When Al$_{0.75}$Sc$_{0.25}$N (wurtzite), Ga content 8.33% of cation sites ((0001) film at -2% biaxial strain, one quasi-random Al32Sc12Ga4N48 cell) is calculated with DFT-PBEsol (remark: the same calculation in r2SCAN+rVV10 missed its lab check), the ε$_{∞}$ perpendicular to c is 5.28 and the electronic dielectric constant along [0001] is 5.52.
We ran DFT-r2SCAN on tetragonal (P42/nmc) ZrO2 with Tm on 18.8% of the cation sites and compensating vacancies on 4.69% of the O sites (stress-free, one quasi-random Zr26Tm6O61 cell) (remark: not checked against measurements; the tetragonal cell is distorted, and is tetragonal only on average; nearer to cubic than to tetragonal) and found that its orientationally averaged ε$_{∞}$ is 4.84.
We ran r2SCAN+rVV10 on the etch step (*N)3Si(NH2) + HF(g) → (*N)3SiF + NH3(g) (HF replacing NH2, with a neighbouring group of the surface as the proton's relay) on NH$_{2}$/NH-terminated β-Si$_{3}$N$_{4}$(10$\bar{1}$0) (4.5 NH$_{2}$/nm², 4.5 NH/nm²) (1.32 nm² cell) (remark: the saddle covers only part of the step) and found that its zero-point energy term ΔZPE in the reaction barrier from the adsorbed state is 0.07 eV and its ZPE correction to the transition-state energy relative to the separated reactants is 0.13 eV.
When the reaction TaClBr$_{4}$(g) + e⁻ → TaBr$_{4}$⁺(g) + Cl(g) + 2e⁻ is calculated with PBE0-D3(BJ)//ωB97X-D3(BJ) (remark: not checked against measurements), the 0 K thermochemical threshold energy is 10.42 eV.
When an In atom (bonded to 6 O; 3.39 Å from the defect) at an O vacancy (charge 0; the missing O was bonded to 1 In, 1 Ga and 1 Zn; nearest metals Zn at 1.7 Å, In at 1.8 Å, Ga at 2.4 Å, Zn at 2.9 Å and In at 3.2 Å) in amorphous In-Ga-Zn-O (In:Ga:Zn = 2:1:2) is calculated with HSE06 on r2SCAN geometries (remark: such values missed their lab check, which had only other elements; a learned potential made the glass), the ¹¹⁵In quadrupole coupling C_Q (eQV_zz/h) is -204 MHz.
We ran HSE06 on r2SCAN geometries on an O atom (neighbours Ga at 1.80 Å (which has 4 O), Ga at 1.83 Å (4 O), In at 2.22 Å (4 O); 3.0 Å from the defect) at an O vacancy (charge 0; the missing O was bonded to 1 In and 3 Ga; nearest metals In at 1.8 Å, Ga at 1.9 Å, Ga at 2.3 Å, Ga at 2.3 Å and Ga at 3.2 Å) in amorphous indium gallium oxide with an atomic In:Ga ratio of 1:2 (remark: such values missed their lab check; a learned potential made the glass) and found that its electric quadrupole coupling constant C_Q of the O-17 nucleus is 5.09 MHz and its quadrupolar asymmetry parameter η$_{Q}$ is 0.44.
We ran harmonic transition-state theory on rev-vdW-DF2 on the surface reaction C2(ad) → 2 C(ad) on the (Al,Co)-terminated CoAl(110) slab (remark: this method missed its lab check on barriers; the saddle has no imaginary mode on a rigid slab; the surface itself rearranges) and found that its 300 °C reverse rate constant per site at unit coverages, log10(k/s⁻¹) is 1.4.
We ran r2SCAN+rVV10 on an isolated slab with 8 metal-atom layers built from bulk ferroelectric Pca21 Hf$_{0.5}$Zr$_{0.5}$O$_{2}$ in the (101) orientation (polar axis c, Hf and Zr in alternate planes, with 1 H2O taken up on each face per 37 Å² cell) (remark: not checked against measurements) and found that its E(parent bulk) − E(monoclinic P21/c bulk) is 38.7 meV per cation.
We ran r2SCAN+rVV10 on a freestanding HfO$_{2}$ membrane with (100) faces and 3 cation layers, derived from the antipolar orthorhombic Pbca polymorph (indexed on a 10.0 × 5.2 × 5.0 Å cell, bare) (remark: not checked against measurements; it may have no barrier to the lower form; only metastable) and found that its separation of cation layers 1 and 2 (layer 1 at the face with the higher vacuum level) is 2.659 Å and its separation of cation layers 2 and 3 (layer 1 at the face with the higher vacuum level) is 2.282 Å.
We ran DFT-HSE06 on intermetallic YPb$_{3}$ (No. 221) (r2SCAN structure) and found that its Fermi velocity averaged over the Fermi surface is 10.9 ×10⁵ m/s.
We ran r2SCAN+rVV10 on the reaction Ta-O + NH3 → Ta-NH2 + H-O of one molecule with one Ta-O bond in amorphous Ta$_{2}$O$_{5}$ network (at one 2.07 Å bond picked as typical, with the attacked Ta bonded to 6 O, and the leaving O to 3 Ta at angles of 106° and 106° to the bond) (remark: barely checked against measurements; a learned potential made the glass; other bonds change too; probably about 0.2 eV too low, to judge by coupled cluster on molecules; the search is unsure in glasses with a metal; includes the molecule's move from another atom, where it may react more easily; the attacked bond doesn't fully break; a higher saddle may lie on the way) and found that its ΔE‡ relative to the molecule's lowest minimum beside the bond is 1.34 eV.
When CH$_{2}$C(O)CHNCHO* on Cu(111) is calculated with rev-vdW-DF2 (remark: this method missed its lab check), the formation energy with CH$_{4}$(g), H$_{2}$O(g), NH$_{3}$(g) and H$_{2}$(g) as reference species is 6.10 eV.
When yttrium nickel silicide (YNi$_{4}$Si) (No. 65) (r2SCAN structure, axes c < a < b) is calculated with DFT-PBEsol, the ballistic conductance per unit area across the (001) plane is 0.694 ×10¹⁵ S/m², the ballistic conductance per unit area across the (100) plane is 0.592 ×10¹⁵ S/m², the ballistic conductance per unit area across the (010) plane is 0.740 ×10¹⁵ S/m², the ballistic conductance per unit area across the (110) plane is 0.624 ×10¹⁵ S/m², the ballistic conductance per unit area across the (101) plane is 0.656 ×10¹⁵ S/m² and the ballistic conductance per unit area across the (011) plane is 0.728 ×10¹⁵ S/m².
We ran ωB97M-V/SMD//B3LYP-D4 with no outer waters on the dication [Fe(C$_{6}$H$_{5}$O)(H$_{2}$O)$_{5}$]²⁺ in water (octahedral, sextet, ligand bound by 1 phenolic O; ligand, in any protonation state: phenolate) (remark: a ligand is largely a radical, so the oxidation state is only formal) and found that its E$_{HOMO}$ is -8.451 eV, its E$_{LUMO}$ (possibly a diffuse state) is -2.442 eV, its implicit solvation energy is -820.0 kJ/mol and its dipole moment (origin at the center of mass) is 17.88 D.
When the elementary step *AlH(Me-amd) → *AlH + *Me-amd on Ir(111) (Me-amd: N,N'-dimethylacetamidinate) is calculated with optB88-vdW//rev-vdW-DF2 (remark: this method puts whole depositions too far uphill; a bond is so stretched that an adsorbate may be little more than its pieces), the ΔE$_{rxn}$ (species adsorbed separately) is 0.56 eV.
We ran DFT-r2SCAN on a free-standing 1.85 nm thick (010) film of titanium disilicide (No. 70) (with a the shortest axis and c the longest, 27 atomic layers, both faces Si-terminated and cut 0.72 Å above the next Ti layer, 300 K, current along [100], by projection on atomic spheres) and found that its ballistic conductance projected onto layer 7 from the top (Si), normalised to the total is 1.0 %, its ballistic conductance projected onto layer 8 from the top (Ti), normalised to the total is 8.3 %, its ballistic conductance projected onto layer 9 from the top (Si), normalised to the total is 0.9 %, its ballistic conductance projected onto layer 10 from the top (Si), normalised to the total is 0.8 %, its ballistic conductance projected onto layer 11 from the top (Ti), normalised to the total is 8.4 % and its ballistic conductance projected onto layer 12 from the top (Si), normalised to the total is 0.9 %.
We ran rev-vdW-DF2 on Ru(CH3CH)Cp(CO)2 adsorbed on Ru(10-15) (remark: some starts fell apart, so it may be short-lived) and found that its C–H bond length in the adsorbate is 1.16 Å and its max. C-O bond length (adsorbate) is 1.29 Å.
When a W atom (bonded to 2 O at 2.03 to 2.17 Å and 8 W at 2.62 to 3.20 Å; 4.6 Å from the defect's centre; in the electrode's outer plane) at Cl on O's site (1.8 Å into the amorphous Al2O3 from the electrode's outer plane) in a stack of W(110)/a-Al$_{2}$O$_{3}$/W(110) stack with 6.2 extra O atoms per nm² is calculated with PBEsol ΔSCF on r2SCAN geometries (remark: atoms' shifts narrowly missed their lab check; one small model of the interface; the stack has a lower, rebuilt form; includes a wider rearrangement of the stack; atoms move off their sites), the W 4f7/2 binding energy relative to the Fermi level, calibrated to one measured line is 31.19 eV, the W 4f binding energy shift with respect to the average peak position within the electrode without the defect is 0.03 eV, the W 4f initial-state shift with respect to the average binding energy in the electrode interior of the defect-free stack is 0.09 eV and the W 4f BE shift due to core-hole screening, relative to the mean line inside the electrode with the defect absent is -0.06 eV.
We ran optB88-vdW//rev-vdW-DF2 on the reaction Rh(acac)3* → Rh(acac)2* + acac* on Rh(111) (acac: acetylacetonate) (remark: the same calculation in rev-vdW-DF2 missed its lab check; only an estimate, as no saddle converged) and found that its forward activation barrier from the adsorbed reactant is 0.77 eV and its apparent activation barrier, referenced to the gas-phase reactant is -1.75 eV.
When a complex of a substitutional N dopant and a substitutional Si dopant (NGe–SiGe) in diamond-cubic germanium (No. 227) (at the measured lattice, charge -1) is calculated with DFT-r2SCAN, the Q_Ge (Bader, single atom at r = 4.1 Å from the defect centre) is -0.01 e, the mean Bader charge on 2 Ge atoms at 4.6 Å from the defect centre is -0.02 e, the mean Bader charge on 2 Ge atoms at 4.8 Å from the defect centre is -0.01 e and the Q_Ge (Bader, single atom at r = 5.3 Å from the defect centre) is -0.02 e.
We ran DFT-r2SCAN on oxygen vacancy in 1:2:1 amorphous In-Ga-Zn oxide (In:Ga:Zn cation ratio) (mean over O sites bonded to 3 In + 1 Ga) (remark: a learned potential made the glass; not checked against measurements) and found that its energy relative to the mean O site, charge state +2 is -0.13 eV.
When the etch reaction GaF3(s) + HCOOH(g) → GaF2(HCOO)(g) + HF(g) of bulk GaF3 (R-3c) is calculated with RPBE//r2SCAN+rVV10 (remark: only r2SCAN+rVV10 has a lab check's verdict), the overall reaction energy, normalised to the number of atoms removed is 0.88 eV.
We ran r2SCAN+rVV10 on vanadium on W's site in free-standing monolayer WSSe (Janus 2H) and found that its most stable charge state for E$_{F}$ at midgap is -1 e.
When the etch reaction LaCl3(s) + Hhfac(g) → LaCl2(hfac)(g) + HCl(g) of bulk solid phase of LaCl$_{3}$ (P63/m) is calculated with rev-vdW-DF2//r2SCAN+rVV10 (remark: only r2SCAN+rVV10 has a lab check's verdict), the overall reaction energy, normalised to the number of atoms removed is 2.63 eV.
When the removal of one surface atom as SiF4(g) on 4H-SiC(0001), with one OH on each top Si atom, after replacing 6.1 OH per nm² by F (0.98 nm² cell) is calculated with r2SCAN+rVV10 (remark: not checked against measurements; an upper bound; on the hexagonally stacked one of this polytype's two terraces; the starting surface has a lower form), the ΔE$_{rem}$ (minimum over sites found, any ligands supplied by the surface) is 9.61 eV.
When orthorhombic BaNi$_{2}$P$_{4}$ (r2SCAN structure, axes a < b < c) is calculated with HSE06 + Boltzmann transport with a constant mean free path (remark: not checked against measurements), the three-axis average of the transverse orbital MR at a field-mean free path product of 100 T nm is 1.1 %, the three-axis average of the transverse orbital MR at a field-mean free path product of 1000 T nm is 44 %, the ordinary (orbital) longitudinal magnetoresistance averaged over three axes at a field–mean-free-path product of 100 T nm is 0.25 % and the ordinary (orbital) longitudinal magnetoresistance averaged over three axes at a field–mean-free-path product of 1000 T nm is 8.4 %.
When the gas-phase reaction Ru(CH2CHCH2)2(cod) → Ru(cyclo[CH2CH2CHCHCH2CHCHCH])(CH2CHCH2) + CH3CHCH2 (cod: 1,5-cyclooctadiene) is calculated with rev-vdW-DF2//PBE0-D3(BJ) (remark: the same calculation in ωB97M-V missed its lab check on main-group barriers), the Eyring activation enthalpy at 298 K (single step) is 231.8 kJ/mol.
We ran r2SCAN-D4//ωB97X-D3(BJ) on the gas-phase dissociation 4-NCC6H4NH2 → C6H6N (SMILES Nc1cc[c]cc1) + CN (parent molecule: 4-aminobenzonitrile) (remark: not checked against measurements) and found that its bond dissociation energy at 0 K is 5.78 eV.
We ran RPBE + Boltzmann transport with electron-phonon scattering on intermetallic Li$_{2}$AgSn (No. 216) (remark: the same calculation in r2SCAN missed its lab check on Hall coefficients for a constant mean free path) and found that its ordinary R$_{H}$ (295 K, B → 0) is 2.63 ×10⁻¹⁰ m³/C and its Hall mobility limited by electron-phonon scattering at T = 295 K is 24 cm²/Vs.
When C incorporated on the Ga sublattice (CGa) in cubic gallium arsenide (neutral, 1 unpaired electron, 1e20 defects/cm³) is calculated with PBEsol (partly with r2SCAN force constants) + T-matrix and Boltzmann transport (remark: the same calculation in r2SCAN missed its lab check; leaves out scattering by the defect's spin or reorientation; the change in the bonds probably reaches beyond the atoms calculated; from a small supercell, whose images affect the defect strongly), the average phonon-defect relaxation rate 1/τ at 0.5 THz, force-constant change only is 0.023 ns⁻¹, the average phonon-defect relaxation rate 1/τ at 1 THz, force-constant change only is 0.43 ns⁻¹, the average phonon-defect relaxation rate 1/τ at 1.5 THz, force-constant change only is 4.4 ns⁻¹, the average phonon-defect relaxation rate 1/τ at 2 THz, force-constant change only is 25 ns⁻¹, the average phonon-defect relaxation rate 1/τ at 3 THz, force-constant change only is 49 ns⁻¹ and the average phonon-defect relaxation rate 1/τ at 4 THz, force-constant change only is 12 ns⁻¹.
We ran r2SCAN-D4//ωB97X-D3(BJ) on the gas-phase dissociative ionization e⁻ + GaMe(OtBu) → Ga(OtBu) + CH3⁺ + 2 e⁻ (remark: not checked against measurements) and found that its 0 K thermochemical threshold energy is 11.07 eV.
We ran r2SCAN+rVV10//rev-vdW-DF2 on an adlayer of Cp on Si-terminated tetragonal MoSi2(112) (1.24 nm² cell) (remark: not checked against measurements) and found that its adsorbate formation energy averaged over the layer, 0.8 nm⁻², with chemical potentials set by CH$_{4}$(g) and H$_{2}$(g) is 5.67 eV, its adsorbate formation energy averaged over the layer, 1.6 nm⁻², with chemical potentials set by CH$_{4}$(g) and H$_{2}$(g) is 5.79 eV, its adsorbate formation energy averaged over the layer, 2.4 nm⁻², with chemical potentials set by CH$_{4}$(g) and H$_{2}$(g) is 5.85 eV, its adsorbate formation energy averaged over the layer, 3.2 nm⁻², with chemical potentials set by CH$_{4}$(g) and H$_{2}$(g) is 5.83 eV, its adsorbate formation energy averaged over the layer, 4.0 nm⁻², with chemical potentials set by CH$_{4}$(g) and H$_{2}$(g) is 5.95 eV and its adsorbate formation energy averaged over the layer, 4.8 nm⁻², with chemical potentials set by CH$_{4}$(g) and H$_{2}$(g) is 6.20 eV.